- interstitial H near the interface of Al2O3 on In0.5Ga0.5As(110), 0.2 Å into the amorphous Al2O3 from interface 2, the lower (110) face of In0.5Ga0.5As against Al2O3, bonded to 1 As at charge +1, bonded to 1 Al + 1 Ga at charge -1: HSE06 (remark: one site in one model; one charge is only metastable; the H stays a proton, with its electrons on the stack's own atoms; this method missed its lab check; includes rebonding) vertical CTL from q = 0 to q = +1 with respect to the In0.5Ga0.5As VBM 0.06 eV, E_relax after vertical transition (0 → +1) 1.08 eV, ΔQ between the relaxed geometries of charge states +1 and 0 15.2 amu^½ Å